{"formula": "Ge1 Nb1 Si1 Ta1", "sg": "Pmm2, #25", "xc": "HSE", "density of states within about 0.2 eV of the Fermi level [states/eV per atom]": 0.315, "mean Fermi velocity [10⁵ m/s]": 7.023, "shear modulus (Hill average) [GPa]": 67.74, "Young's modulus (Hill average) [GPa]": 180.8, "Poisson's ratio (Hill average)": 0.335, "longitudinal speed of sound in a polycrystal [km/s]": 5.341}
{"formula": "Al5 Cu1 La1", "sg": "P4/mmm, #123", "xc": "r2SCAN+SOC", "energy of formation [eV per atom]": -0.22}
{"formula": "Ge1 S1 Se1", "sg": "Cc, #9", "xc": "HSE12s", "calculated smallest direct gap [eV]": 3.344}
{"formula": "PtMn", "sg": "P4/mmm", "case": "+2.25% biaxial strain in the (110) plane, other dimensions held", "xc": "PET-OMat-S (machine-learned potential)", "highest zone-centre vibration of the computed cell [cm⁻¹]": 216.3}
{"formula": "Al6 As5 Sb1", "sg": "P3m1, #156", "xc": "r²SCAN", "energy of formation [eV per atom]": -0.54}
{"formula": "Al1 W3", "sg": "Pm-3n, #223", "xc": "PET-OMAD-S (machine-learned potential)", "volume [Å³ per atom]": 15.2}
{"formula": "Al2 In1 Li3 S6", "sg": "I-4, #82", "xc": "r²SCAN", "mean electron mass [electron masses]": 0.48}
{"formula": "Ru1 Sb1 Ta1", "sg": "F-43m, #216", "case": "uniaxial strain ∥ [001]: +3.6%, transverse dimensions constant", "xc": "TASK", "calculated smallest direct gap [eV]": 2.231}